Computed values

orthorhombic KTlAl2Cl8 (Cmmm)
functional: PBEsol
mass density: 3.151 g cm⁻³
average nearest-neighbour interatomic distance: 2.505 Å
lattice parameter a: 8.966 Å
lattice constant b: 8.969 Å
lattice parameter c: 7.615 Å
mean distance between the Cl site and its first-shell neighbors: 2.319 Å

aluminium (Al)
functional: PBE
density of states N(E) averaged over approximately E_F ± 0.2 eV: 0.388 states/eV per atom
average v_F: 15.04 10⁵ m/s
VRH shear modulus G: 31.59 GPa
E_VRH: 83.49 GPa
C11: 113.8 GPa
C12: 59.97 GPa
measured: shear modulus 25 GPa, Young's modulus 70 GPa (fcc), C11 108 GPa (fcc, single crystal, 298 K), C12 61.9 GPa (0 K, adiabatic)

rhombohedral CdCoC2S6 (R-3)
functional: PET-OMat-S (machine-learned potential)
VRH shear modulus G: 22.85 GPa
E_VRH: 60.47 GPa
C11: 124.1 GPa
C12: 41.28 GPa
C13: 36.30 GPa
C33: 64.52 GPa

tetragonal Co2NiSi6 (I4/mmm), -1% strain applied along the [100] axis
functional: r2SCAN
V/N: 12.5 Å³ per atom

HfSnO4 (Cmmm)
functional: PBEsol
remark: doubtful: it includes the strain energy of another functional's geometry
enthalpy of formation: -2.62 eV/atom

monoclinic PdNi2 (C2/c), ε_biax = -0.8% in the (010) plane
functional: PBEsol
lattice parameter a: 4.417 Å
lattice constant b: 7.724 Å
lattice parameter c: 4.423 Å
mass density: 10.48 g cm⁻³
average nearest-neighbour interatomic distance: 2.517 Å
minimum distance from Ni to its nearest neighbors: 2.514 Å

hexagonal WMoS4 (P-6m2)
functional: PBEsol
computed min. direct gap: 1.521 eV
measured: Mo0.5W0.5S2 (alloy, P63/mmc): smallest direct gap 1.86 eV (300 K, A exciton transition energy, exciton binding not added)

hexagonal chromium disilicide (CrSi2) (P6422), +1.2% strain applied along the [0001] axis
functional: optB88-vdW
harmonic mean of the directional hole effective masses: 1.135 m_e
measured: unstrained CrSi2 (C40, P6222): hole mass 5 m_e (density-of-states, approximate)

cubic SnSiO3 (Pm-3m)
functional: PBE
electron effective mass: 0.30 m_e

hexagonal Ga2SeS (P-6m2), at 1 gigapascals
functional: PBE+D3(BJ)
relative change in volume ΔV/V_0: -2.848 %

beta-tridymite SiO2 (P63/mmc), -2% biaxial strain in the (11-20) plane
functional: PBE
direction-averaged in-plane stress σ_ip (positive for tension): -4.321 GPa

trigonal InGa3S4 (P3m1)
functional: PET-OMAD-S+D3(BJ) (machine-learned potential)
V/N: 21.2 Å³ per atom

tetragonal CoAu3AgCd3 (P4mm), -2.4% strain applied along the [001] axis
functional: PBE
V/N: 18.1 Å³ per atom

Bi2Sb2Se3Te3 (Cm), -1% uniaxial strain along [010]
functional: HSE06@PBE
computed min. direct gap: 0.448 eV

ZnCdTe2 (P-4m2), +3.6% biaxial strain in the (001) plane, other dimensions held
functional: PET-OMat-S (machine-learned potential)
strain energy: 19.79 meV per atom
direction-averaged in-plane stress σ_ip (positive for tension): 2.485 GPa

hexagonal Au3Sn (P-6m2), at 7.5 gigapascals
functional: LDA
computed E_gap: 0.00 eV

trigonal PbSiGe2 (P3m1), -0.75% strain applied along the [0001] axis
functional: PBE
V/N: 27.2 Å³ per atom

trigonal Ti3Ta3Ru4Cu2 (P-3m1)
functional: r2SCAN+rVV10
remark: doubtful: the average over energy may be far from the value at the Fermi level itself, and can even change the other way
density of states N(E) averaged over approximately E_F ± 0.4 eV: 0.507 states/eV per atom

tetragonal GeSiO4 (I-4)
functional: MS2
remark: doubtful
harmonic mean of the directional hole effective masses: 5.476 m_e

orthorhombic Fe2CoPdNi4 (Pmmm), -1.5% strain applied along the [010] axis
functional: PBEsol
lattice parameter a: 3.545 Å
lattice constant b: 3.551 Å
lattice parameter c: 7.088 Å
mass density: 9.525 g cm⁻³
average nearest-neighbour interatomic distance: 2.476 Å
minimum distance from Ni to its nearest neighbors: 2.463 Å

trigonal In2GaAs3 (P3m1), fixed In2GaP3 cell
functional: PBEsol
wavenumber of the lowest-lying optical phonon at the Brillouin zone centre (negative if imaginary): 26.17 cm-1

gamma-GaSe (R3m), +2% biaxial strain in the (0001) plane
functional: r2SCAN+D3(BJ)
harmonic mean of the directional hole effective masses: 0.258 m_e
strain energy: 7.022 meV per atom
direction-averaged in-plane stress σ_ip (positive for tension): 2.282 GPa
measured: GaSe (phase not stated): hole mass 0.5 m_e (density-of-states, approximate value, p-type, Hall constant)

trigonal BaCd2Sb2 (P-3m1)
functional: PBE
V/N: 33.3 Å³ per atom

NiTi2 (Fm-3m)
functional: TPSS
computed E_gap: 0.00 eV